Computed values

NbN (Fm-3m) (under [110] uniaxial tensile stress) was studied in r2SCAN meta-GGA (remark: in r2SCAN the structure is unstable, or nearly so, even before it's strained), where its Nb-N bond length (most elongated bond of this type) under a tensile strain of 6.9% equals 2.238 angstrom, its Nb-N bond length (most elongated bond of this type) under a tensile strain of 7.2% equals 2.239 angstrom and its Nb-N bond length (most elongated bond of this type) under a tensile strain of 7.5% equals 2.240 angstrom.